{"formula": "amorphous NbGe (atomic ratio Nb:Ge = 70:30)", "xc": "r²SCAN", "remark": "a learned potential made the glass", "harmonic heat capacity (500 K) [J/(g K)]": 0.281, "harmonic heat capacity (600 K) [J/(g K)]": 0.283}
{"formula": "amorphous Ge–Si–Te (13 at.% Ge, 27 at.% Si and 60 at.% Te)", "xc": "r2SCAN with HSE06's shift", "remark": "a learned potential made the glass; this method failed a lab check: Tauc gap, between like materials", "calculated Tauc gap [eV]": 1.000}